Simulation summary

At the r2SCAN+rVV10 level, La–Ti co-doped polar o-phase Hf0.5Zr0.5O2 (Pca2_1) with La on 6.25% and Ti on 3.12% of cation sites, compensated by vacancies on 1.56% of O sites (cell and ions relaxed to zero stress, single Zr15Hf14La2TiO63 SQS cell, single-domain state, 1 along the long axis, 3 along P measured from the fluorite phase) (remark: not checked against measurements) shows an e33 piezoelectric coefficient of -1.63 C m⁻², an e31 piezoelectric coefficient of -1.76 C m⁻², an e32 piezoelectric coefficient of -1.77 C m⁻², an e15 piezoelectric coefficient of -0.32 C m⁻² and an e24 piezoelectric coefficient of 0.67 C m⁻².

At the r2SCAN ΔSCF on r2SCAN+rVV10 geometries level, a Cl atom (in ClH2Si; bonded to Si) of reacted SiH2Cl2 (split into ClH2Si (on O) and Cl (on Mo)) on Mo(110), with half a layer of O in threefold hollows (2×1) (coverage 0.89 per nm²) (remark: not checked against measurements; other products may be lower) shows a Cl 2p3/2 CLS vs. Si-bonded Cl in gas-phase SiH2Cl2 (WF of the adsorbate-free surface added) of -1.32 eV, an initial-state contribution to the Cl 2p3/2 core-level shift relative to Cl bonded to Si in gas-phase SiH2Cl2, with the work function of the adsorbate-free surface added of 0.66 eV and a core-hole screening part of the Cl 2p3/2 CLS relative to Cl bonded to Si in an isolated SiH2Cl2 molecule, with the pre-adsorption surface work function added to the binding energy of -1.98 eV.

According to r2SCAN+rVV10, the ligand transfer F* + Al(CH3)3 → CH3* + AlF(CH3)2, which hands CH3 to a top Al atom (originally bonded to 5 F) on (11-20) facet of α-AlF3 (1.39 nm² surface cell) has a C-Al separation at the saddle point (bond formed in the reaction) of 1.99 Å, an Al-F separation at the saddle point (bond formed in the reaction) of 1.79 Å, an Al-C separation at the saddle point (bond broken in the reaction) of 2.57 Å, a F-Al separation at the saddle point (bond broken in the reaction) of 1.86 Å and a lower bound on ν‡, the imaginary frequency at the saddle point of 82 cm⁻¹.

At the LAK on r2SCAN geometries level, an In atom (bonded to 6 O at 2.16 to 2.23 Å) in amorphous InGaZnO4 (cooled at 270 K/ps) (defect-free, quenched sample 1) (remark: such values missed their lab check, which had only other elements; a learned potential made the glass) shows a nuclear quadrupole interaction constant C_Q(¹¹⁵In) of 153 MHz.

According to RPBE at r2SCAN's lattice, the C_{i} defect in β-silicon nitride (charge +2, Cs symmetry, local vibrational mode: the highest of 2, an asymmetric N-C-N stretch) (remark: the structure may be metastable in r2SCAN) has a vibrational frequency in the harmonic approximation of 1234 cm⁻¹.

At the r2SCAN+rVV10 level, an isolated TiO2(001) slab of 6 cation layers cleaved from bulk anatase (I41/amd) (2 by 2 cell, each surface having taken up 3 HCl for every 57 Å²) (remark: not checked against measurements; sensitive to the arrangement of H) shows a mean bond length of Cl bound to 1 cation (at the face with the lower vacuum level) of 2.36 Å, a mean Bader charge of Cl bound to 1 cation (at the face with the lower vacuum level) of -0.62 e, a ⟨M–Cl⟩ bond length of 2-coordinated Cl at the lower-vacuum-level termination of 2.46 Å, an average Bader charge of Cl bonded to 2 cations at the surface with the lower vacuum level of -0.62 e, a ⟨M–O⟩ bond length of 2-coordinated O at the lower-vacuum-level termination of 1.78 Å and an average Bader charge of O bonded to 2 cations at the surface with the lower vacuum level of -1.03 e.

At the ωB97X-D3(BJ) level, gaseous RuHCl2⁺ (triplet, cation of: dichlorohydridoruthenium) shows a harmonic vibrational wavenumber (mode 1 of 6, in increasing order) of 109 cm⁻¹, a harmonic vibrational wavenumber (mode 2 of 6, in increasing order) of 420 cm⁻¹, a harmonic vibrational wavenumber (mode 3 of 6, in increasing order) of 494 cm⁻¹, a harmonic vibrational wavenumber (mode 4 of 6, in increasing order) of 496 cm⁻¹, a harmonic vibrational wavenumber (mode 5 of 6, in increasing order) of 641 cm⁻¹ and a harmonic vibrational wavenumber (mode 6 of 6, in increasing order) of 2273 cm⁻¹.

According to PBE0-D3(BJ)/SMD//B3LYP-D4, the aqueous cleavage of the Si-Ge bond of SiH(GeH3)(SiH3)-GeH3 (a cluster model of SiGe) by water (3 further explicit waters, in pure water, associative path) (remark: this method missed its lab check; the change with temperature is unreliable; rough, as its top isn't a saddle; ωB97M-V's barriers for Ge and SiGe are far above those from measured etch rates) has a log10 k (Eyring, per bond, k in s⁻¹, 80 °C, pure water) of -6.8 and a log10 k (Eyring, per bond, k in s⁻¹, 160 °C, pure water) of -4.6.

At the r²SCAN level, a Zn atom (bonded to 3 O; to 4 O without the defect; 1.95 Å from the defect) at an O vacancy (charge 0; the missing O was bonded to 4 Zn; nearest metals Zn at 1.5 Å, Zn at 1.8 Å, Zn at 2.0 Å, Zn at 2.4 Å and Zn at 3.2 Å) in In-Zn-O in the amorphous phase (In:Zn at. ratio 1:5) (remark: not checked against measurements; a learned potential made the glass; with the core hole its sign may differ) shows an initial-state Zn 1s core-level binding energy shift relative to the Zn average in the defect-free film of 0.84 eV and a ΔE_B(Zn 1s, initial state) with respect to the same site in the defect-free cell of 0.59 eV.

At the r2SCAN on r2SCAN+rVV10 geometries level, a surface Al atom (bonded to 3 O, and to C of the adsorbate; 0.4 Å above the adsorbate-free surface's top heavy atom) beside intact adsorbed ZnEt2 on bare α-Al2O3(0001) (coverage 0.73 per nm²) (remark: at best metastable, as a reacted form is lower) shows a Q_Bader of Al (ground state) of 2.46 e and a Bader atomic charge q(Al) in the core-hole final state, hole charge counted of 2.83 e.

According to rev-vdW-DF2, the decomposition of surface-bound Co(CH2CHCH)(CO)3 to surface-bound Co(CO)3 and CH2CHCH on silicon-terminated CoSi2(111) (remark: further bonds break past the saddle) has a d_TS(Co-C), breaking bond of 2.70 Å, a modulus of the imaginary harmonic frequency of the transition structure on a rigid slab of 65 cm⁻¹, a net Bader charge of the adsorbate at the transition state of -2.19 e and a zero-point energy correction to the forward activation energy of -0.01 eV.

At the LDA level, a stack of α-In2Se3-type Ga2Se3 (fourfold side up), α-In2Se3-type Ga2Se3 (fourfold side down) and α-In2Se3-type Ga2Se3 (fourfold side up) (bottom to top) in AcBbA BcCaB CbAaC stacking (sites labeled bottom to top, uppercase for anions and lowercase for cations) (remark: not checked against measurements) shows a vertical distance between the adjacent surface atomic planes of layers 1 and 2, counted from the bottom of 3.099 Å and a vertical distance between the adjacent surface atomic planes of layers 2 and 3, counted from the bottom of 2.977 Å.

At the r2SCAN on PBEsol geometries level, randomly distributed N interstitials in rhodium aluminide (RhAl) [Pm-3m, #221] (11.8 defects per 100 lattice sites) (remark: a cell changed shape, which a film might not allow; not fully relaxed) shows an approximate relative contribution of rhodium to the PDOS at E_F of 92 %, an approximate relative contribution of aluminum to the PDOS at E_F of 2 % and an approximate relative contribution of nitrogen to the PDOS at E_F of 5 %.

At the optB88-vdW//rev-vdW-DF2 level, AlBr2I* → AlBr2* + I* on the Al-terminated Al3Ti(110) surface (remark: this method puts whole depositions too far uphill) shows a ΔE of reaction with adsorbates at infinite separation of 0.01 eV.

At the rev-vdW-DF2 with HSE06 band edges level, the Ru_{Sn} defect in tetragonal tin monoxide (using elemental reference phases for the atomic chemical potentials) (remark: an unsure finite-size correction; not checked against measurements) shows an energy of defect formation with the Fermi level at the gap centre of 3.56 eV and an energetically most favorable charge state, Fermi level halfway between VBM and CBM of 0.00 e.

At the ωB97X-D3(BJ) level, the gas-phase reaction in which the acetylacetonate complex Ir(acac)(CO) oxidatively adds CH3OH to afford IrH(CH3O)(acac)(CO) (acac: acetylacetonate) shows a q_Hirshfeld(Ir) in the first reactant of 0.11 e, a R_O–H (reacting bond in reactant 2) of 0.96 Å, a Mayer bond order of the reacting O-H bond in the second reactant of 0.98 and an oxygen partial charge in reactant 2 (Hirshfeld scheme) of -0.26 e.

At the rev-vdW-DF2//r2SCAN+rVV10 level, the reaction HF(g) → F(surface) + 1/2 H2(g) on F/TiN(100) with 8.4 F atoms nm⁻² adsorbed on the originally clean surface (0.71 nm² surface cell) (remark: not checked against measurements) shows a cumulative average reaction energy up to this coverage, starting from zero of -1.35 eV.

According to ωB97X-D3(BJ), gaseous GeH2FCl (name: chlorofluorogermane) has an E_ZPE of 0.543 eV, a lowest normal-mode frequency (harmonic) of 198 cm⁻¹ and a maximum harmonic vibrational wavenumber of 2250 cm⁻¹.

According to r2SCAN-D4//ωB97X-D3(BJ), the gas-phase dissociation CH2Br → CH2 + Br (remark: not checked against measurements) has a bond strength (BDE, 0 K) of 3.40 eV.

According to PBE0-D3(BJ)//ωB97X-D3(BJ), cleavage of the MoHCl2–H bond in gas-phase MoH2Cl2 (remark: not checked against measurements) has a bond strength (BDE, 0 K) of 2.40 eV.

According to scalar-relativistic r2SCAN, the helium–chlorine neutral-atom pair in isolation (sign convention: + for a positive Cl end, state: lowest found) has a dipole moment at a separation of 0.25 Å of 1.09 D, a dipole moment at a separation of 0.3 Å of 0.12 D, a dipole moment at a separation of 0.35 Å of 0.18 D, a dipole moment at a separation of 0.4 Å of 0.41 D, a dipole moment at a separation of 0.45 Å of 0.65 D and a dipole moment at a separation of 0.5 Å of 0.86 D.

According to LAK + Landauer transport, the fcc Rh(111) / δ-Ni2Si(010) junction (listed from the bottom up, matched at 11:2 surface cells, strained by up to 1.7%, each crystal's close-packed rows turned from the last one's by 1°) (remark: the same calculation in r2SCAN missed its lab check on sharp joins of pure metals; an idealized interface) has a specific resistance (resistance × area) of 1.12 fΩ m², an average probability that an electron coming from the lower Rh is reflected of 78.7 %, a R̄ (incident from the upper Ni2Si) of 28.3 % and an area-normalized Landauer conductance of 0.4761 ×10¹⁵ S/m².

At the r²SCAN level, the Al_{Zr} defect in m-zirconia (in the q = -1 charge state) (remark: such values missed their lab check, which had only other elements) shows a ΔE_B(Zr 3d) w.r.t. perfect bulk (initial-state approx., 1 atom, 3.1 Å from defect center) of -0.28 eV, a ΔE_B(Zr 3d) w.r.t. perfect bulk (initial-state approx., 1 atom, 3.3 Å from defect center) of -0.19 eV, an initial-state contribution to the Zr 3d XPS binding-energy shift from the pristine crystal, averaged over 2 atoms 3.4 Å from the defect centre of -0.18 eV, an initial-state Zr 3d core-level binding-energy shift relative to the perfect crystal (single atom 3.6 Å from the defect center, lower value of the 2 inequivalent sites at that distance) of -0.38 eV, a Zr 3d BE shift vs. defect-free bulk in the initial-state approximation (single atom 3.6 Å from the defect centre, higher-valued of 2 environments at this distance) of -0.29 eV and a ΔE_B(Zr 3d) w.r.t. perfect bulk (initial-state approx., 1 atom, 3.8 Å from defect center) of -0.37 eV.

According to r2SCAN+rVV10//rev-vdW-DF2, the surface reaction AlH(CH3)2I(ads) + TaI4(ads) → Ta(CH3)I4(ads) + AlH(CH3)I(ads) on Al-terminated Al3Ta(110) (remark: this method puts whole depositions too far uphill) has a ΔE of reaction with adsorbates at infinite separation of 0.35 eV.

According to RPBE ΔSCF on r2SCAN+rVV10 geometries, an F atom (bonded to Si, and to Al of the surface) of intact adsorbed SiMe3F on clean NiAl(110) (areal coverage of 1.08 per square nanometer) (remark: not checked against measurements; the hole is probably overscreened in this small cell) has a core-level F 1s binding-energy shift (relative to F bonded to Si in gaseous SiMe3F, after adding the adsorbate-free surface's work function) of -0.28 eV.

According to r²SCAN, the Hf vacancy on Hf/Si-terminated FeB-type HfSi(110) (ideal cut) (remark: not checked against measurements; a lower path may exist; another, rearranged cut of this plane is lower; this ideal face wouldn't be stable in equilibrium) has a hop-rate prefactor across [001] (Vineyard, harmonic approximation) of 36 THz and a ν_imag at the saddle point (magnitude), across [001] of 1.9 THz.

At the HSE06 ΔSCF on r2SCAN+rVV10 geometries level, a surface N atom (bonded to H and Si, and to Si of the adsorbate; donating an H bond to N; level with the adsorbate-free surface's top heavy atom) beside the adsorbed product of the step N-H* + SiMe3(NMe2) → N-SiMe3* + HNMe2 on (NH2 + H)/Si(100)-(2×1) (one pair per dimer, all NH2 on one side of the row) (areal coverage of 0.85 per square nanometer) (remark: its lab check passed, but had no case like this; the product may have lower forms) shows a N 1s binding energy (referenced to the vacuum level of the adsorbate-free surface, calibrated to one measured line) of 401.48 eV.

At the PBE0-D3(BJ)/SMD//B3LYP-D4 with 12 explicit outer waters level, the formation of [MoF5(H2O)]⁻ from [MoF4(H2O)2] and F⁻ in water with release of H2O (remark: the same calculation in ωB97M-V/SMD missed its lab check; the method's mean absolute error on like measurements is 2.2 log units) shows a log10 of the stability constant at 25 °C of 0.9.

According to ωB97M-V//ωB97X-D3(BJ), the gas-phase dissociative electron attachment e⁻ + ZrHCl3 → ZrHCl2⁻ + Cl (remark: not checked against measurements; a ground state's spin is unsure) has a thermochemical reaction threshold ΔE(0 K) of 3.76 eV.

At the HSE06 level, t-Hf0.5Zr0.5O2:Lu (P42/nmc) with 6.25% Lu on the cation sublattice and 1.56% charge-compensating V_O on the O sublattice (0 GPa, Hf15Zr15Lu2O63 quasirandom supercell, single configuration) (remark: not checked against measurements) shows a calculated band-gap energy (counting any defect levels) of 5.78 eV.

According to r2SCAN+rVV10, an isolated slab of 6 cation layers cleaved from bulk rutile SnO2 (P42/mnm) along the (101) plane (1 O replaced by NH on each surface per 27 Å² cell) (remark: not checked against measurements) has an average bond length in cation layer 1 from the surface (averaged over both surfaces) of 2.067 Å, an average bond length in cation layer 2 from the surface (averaged over both surfaces) of 2.060 Å and an average bond length in cation layer 3 from the surface (averaged over both surfaces) of 2.061 Å.

At the RPBE//rev-vdW-DF2 level, the surface step Al(acac)Cl2(ads) → Al(acac)Cl(ads) + Cl(ads) on IrAl(110) (Al/Ir termination) (acac: acetylacetonate) shows an apparent activation barrier, referenced to the gas-phase reactant of 0.90 eV.